With HSE06@PBE, we obtain for SrI2(100) [No. 62] (18.9 Å film) an electron affinity of 2.1 eV.